{"formula": "pyrite LiO2 (001)", "case": "film thickness 9.6 Å", "xc": "r2SCAN", "E_surf [J/m²]": -0.2}
{"formula": "CoNi2Se4 (001)", "sg": "C2/m", "case": "film thickness 5.3 Å", "xc": "r²SCAN+SOC", "remark": "doubtful: it includes the strain energy of another functional's geometry", "E_surf [J/m²]": 0.7}
{"formula": "CrMnTiV (110)", "sg": "P4mm", "case": "film thickness 4.1 Å", "xc": "PBEsol", "E_surf [J/m²]": 2.9}
{"formula": "Ag5Al (10-10)", "sg": "P-62m", "case": "film thickness 8.6 Å", "xc": "EAM (force field)", "E_surf [J/m²]": 1.1}
{"formula": "Cs2H2Pd (001)", "sg": "Pnnm", "case": "film thickness 16.3 Å", "xc": "HSE06", "E_surf [J/m²]": 0.2}
{"formula": "AuBaCoP (100)", "sg": "P4/nmm", "case": "film thickness 7.6 Å", "xc": "SevenNet-l3i5 (machine-learned potential)", "E_surf [J/m²]": 0.4}
{"formula": "Co4Ni3 (0001)", "sg": "P63/m", "case": "film thickness 5.9 Å", "xc": "MEAM (force field)", "E_surf [J/m²]": 1.7}
{"formula": "SrCa5Mg4", "sg": "P4/mmm", "case": "(110) surface, 11.1 Å film", "xc": "PBEsol", "E_surf [J/m²]": 0.6}
{"formula": "BaInSr (110)", "sg": "F-43m", "case": "film thickness 8.6 Å", "xc": "r²SCAN+SOC", "remark": "doubtful: it includes the strain energy of another functional's geometry", "E_surf [J/m²]": 0.5}
{"formula": "TaNbMoP3", "sg": "Amm2", "case": "(010) surface, 8.1 Å film", "xc": "r²SCAN+SOC", "remark": "doubtful: it includes the strain energy of another functional's geometry", "E_surf [J/m²]": 2.6}
{"formula": "TaGe2", "sg": "P6222", "case": "(11-20) surface, 6.6 Å film", "xc": "HSE06", "remark": "doubtful: it includes the strain energy of another functional's geometry", "E_surf [J/m²]": 1.7}
{"formula": "anticotunnite Li2O (001)", "case": "film thickness 14.6 Å", "xc": "r2SCAN", "E_surf [J/m²]": 0.7}
{"formula": "Br4Cl2TeTl2 (001)", "sg": "C2/m", "case": "film thickness 12.1 Å", "xc": "r2SCAN", "E_surf [J/m²]": 0.1}
{"formula": "La2Sb (001)", "sg": "Pnma", "case": "film thickness 5.2 Å", "xc": "HSE06", "remark": "doubtful: it includes the strain energy of another functional's geometry", "E_surf [J/m²]": 0.9}
{"formula": "Cu2HgSiSSe3", "sg": "Cm", "case": "(010) surface, 4.0 Å film", "xc": "r²SCAN+D3(BJ)+SOC", "remark": "doubtful: it includes the strain energy of another functional's geometry", "E_surf [J/m²]": 0.5}
{"formula": "Cd3MgSeTe3 (11-20)", "sg": "P3m1", "case": "film thickness 6.8 Å", "xc": "PBEsol", "E_surf [J/m²]": 0.3}
{"formula": "Ni2Ti3 (110)", "sg": "P4/mmm", "case": "film thickness 4.2 Å", "xc": "AM05", "remark": "doubtful: it includes the strain energy of another functional's geometry", "E_surf [J/m²]": 2.0}
{"formula": "Al2InZr (100)", "sg": "I-4m2", "case": "film thickness 8.0 Å", "xc": "r2SCAN", "E_surf [J/m²]": 1.6}
{"formula": "Ag2Zn2Sn", "sg": "P4/mbm", "case": "(100) surface, 7.8 Å film", "xc": "PBEsol", "E_surf [J/m²]": 0.8}
{"formula": "NiCu5", "sg": "P-3m1", "case": "(10-10) surface, 8.7 Å film", "xc": "HSE06", "remark": "doubtful: it includes the strain energy of another functional's geometry", "E_surf [J/m²]": 1.5}
{"formula": "AgIn3La2 (11-20)", "sg": "P3m1", "case": "film thickness 7.3 Å", "xc": "PET-OMAD-S (machine-learned potential)", "remark": "doubtful: the cells may differ in a second way, such as a distortion that only some of them made, so their differences needn't come from the stated change", "E_surf [J/m²]": 0.8}
{"formula": "CoCuNi (100)", "sg": "P4/nmm", "case": "film thickness 4.9 Å", "xc": "PBEsol", "E_surf [J/m²]": 2.5}
{"formula": "VTaO4", "sg": "P21/c", "case": "(001) surface, 5.0 Å film", "xc": "r²SCAN+D3(BJ)", "remark": "doubtful: it includes the strain energy of another functional's geometry", "E_surf [J/m²]": 1.6}
{"formula": "NbO5V (100)", "sg": "P4/nmm", "case": "film thickness 13.5 Å", "xc": "SevenNet-l3i5+D3(BJ) (machine-learned potential)", "E_surf [J/m²]": 0.7}
{"formula": "Ge2OSc4 (100)", "sg": "I4/mmm", "case": "film thickness 8.3 Å", "xc": "LDA", "remark": "doubtful: it includes the strain energy of another functional's geometry", "E_surf [J/m²]": 1.5}
{"formula": "BaInAlTe4", "sg": "P4/nbm", "case": "(100) surface, 12.8 Å film", "xc": "SevenNet-l3i5 (machine-learned potential)", "E_surf [J/m²]": 0.1}
{"formula": "AsIn3S3 (010)", "sg": "Cm", "case": "film thickness 4.0 Å", "xc": "HSE03", "remark": "doubtful: it includes the strain energy of another functional's geometry", "E_surf [J/m²]": 0.3}
{"formula": "CaIn4Ni (110)", "sg": "Cmcm", "case": "film thickness 12.7 Å", "xc": "r²SCAN+rVV10", "E_surf [J/m²]": 1.1}
{"formula": "β-LaS2 (100)", "case": "film thickness 12.1 Å", "xc": "r²SCAN+D3(BJ)-ATM", "E_surf [J/m²]": 1.2}
{"formula": "RaF2", "sg": "Fm-3m", "case": "(110) surface, 9.0 Å film", "xc": "r2SCAN", "E_surf [J/m²]": 0.4}
{"formula": "BaNb2O8Sn (100)", "sg": "C2/m", "case": "film thickness 9.0 Å", "xc": "r2SCAN", "E_surf [J/m²]": 1.7}
{"formula": "CrRu2 (100)", "sg": "C2/m", "case": "film thickness 4.6 Å", "xc": "MACE-MPA-0 (machine-learned potential)", "E_surf [J/m²]": 2.7}